Simulation summary

PBEsol on HSE06 geometries run on baddeleyite (ZrO₂), Ga_{Zr}–La_{Zr} complex, charge -1, spin 1/2, about C1 symmetry, nucleus: Zr with 7 O at 2.02 to 2.34 Å, 2.14 Å from the atom with the most spin (remark: this charge is never the stable one; the isotropic part is numerically unsure by about 3 MHz; the isotropic part lacks core polarization) finished: ⁹¹Zr isotropic hyperfine coupling constant = 4.04 MHz